DFT results

Task: estimate the r²SCAN+rVV10 result for a 5-atom Re cluster on the bare m-HfO2(-111) surface (lowest form found, unreacted with the surface) (remark: this method missed its lab check).
Answer: formation energy per atom relative to the bulk metal 2.86 eV and average energy per atom needed to remove all atoms of the cluster from the surface to vacuum as free atoms 5.10 eV

Q: What does rev-vdW-DF2 give for a 3-atom Ir cluster on Si(100)-(2×1), with one H on each dimer atom (lowest form found, including any reaction with the surface) (remark: the same calculation in r2SCAN+rVV10 missed its lab check; may include a change of the surface itself; an atom lies within the surface; it reacts with the surface, and a lower structure may well be missing)?
A: The formation energy per atom relative to the bulk metal is 1.00 eV and the average energy per atom needed to remove all atoms of the cluster from the surface to vacuum as free atoms is 6.71 eV.

Task: estimate the rev-vdW-DF2 result for a cluster of 4 Nb atoms on a WS2 monolayer (lowest form found, unreacted with the surface) (remark: the same calculation in r2SCAN+rVV10 missed its lab check).
Answer: formation energy per atom relative to the bulk metal 2.66 eV and energy cost of dividing into two surface-bound clusters with 2 and 2 atoms 3.57 eV

Q: What does RPBE give for a 4-atom Pd cluster on the bare TaC(100) surface (lowest form found, unreacted with the surface) (remark: the same calculation in r2SCAN+rVV10 missed its lab check; this method wrongly makes the bulk metal magnetic)?
A: The formation energy per atom relative to the bulk metal is 0.11 eV.